DFT results

Sn (100) bonded to TaN-terminated Ta2N (11−21) (ε-Fe2N structure) / r2SCAN+rVV10 / wetting angle θ: 0 degrees / interfacial distance: 2.32 Å